Computed values

At the HSE level, a neutral Te vacancy (7-fold site) in SrTe2 [Pnma] (24-atom cell, Sr-rich) (remark: doubtful: it includes the strain energy of another functional's geometry) shows a defect formation energy of -0.69 eV.

At the PET-OMat-S (machine-learned potential) level, a neutral Mg-on-Au antisite in Au2MgO4 [C2/c, no. 15] (pure-element reservoirs, 28-atom supercell) shows a defect formation energy of -3.69 eV.

At the HSE level, a neutral H interstitial in Rb2Mg3GeP4 [C222] (30-atom cell, from the pure elements) (remark: doubtful: it includes the strain energy of another functional's geometry) shows a defect formation energy of 1.03 eV.

According to r²SCAN, neutral N in an interstitial position in Al3NiPtRh [P4mm, no. 99] (pure-element reservoirs, 24-atom supercell) has a defect formation energy of 1.08 eV.

At the HSE level, a neutral Ag-on-Pt antisite (next to 5 Ag and 7 Pt) in Ag5Pt7 [P2/m, no. 10] (in the platinum-rich limit, using a cell of 24 atoms) (remark: doubtful: it includes the strain energy of another functional's geometry) shows a defect formation energy of -0.19 eV.

According to r²SCAN+D3(BJ), a neutral Pt vacancy in Pt2IrS6 [C2/m, no. 12] (pure-element reservoirs, 27-atom supercell) has a defect formation energy of 3.43 eV.

According to TM, a neutral Pd interstitial in Ti2PdN [P63/mmc] (32-atom cell, from the pure elements) (remark: doubtful: it includes the strain energy of another functional's geometry) has a defect formation energy of 4.73 eV.

According to GGA-PBEsol, a neutral Fe-on-Pt antisite in PtCo4Fe3 [I4/mmm, no. 139] (pure-element reservoirs, 32-atom supercell) has a defect formation energy of 0.13 eV.

According to PET-OMat-S (machine-learned potential), a neutral Ge vacancy in Co2GaGe [Fm-3m] (32-atom cell, from the pure elements) has a defect formation energy of 0.87 eV.

At the r²SCAN+D3(BJ) level, a neutral Al-on-Mo antisite (site 3 of 3) in Al4Cu4Mo3 [Cm, no. 8] (pure-element reservoirs, 33-atom supercell) shows a defect formation energy of -0.34 eV.

According to r²SCAN+D3(BJ)+SOC, a neutral Sc-on-Ir antisite (site 3 of 3) in PtIr5Sc6 [Cmmm, no. 65] (pure-element reservoirs, 36-atom supercell) has a defect formation energy of 2.38 eV.

According to MACE-MPA-0 (machine-learned potential), a neutral native O interstitial in Cd2SrK2O4 [C2/m, no. 12] (pure-element reservoirs, 27-atom supercell) has a defect formation energy of 0.05 eV.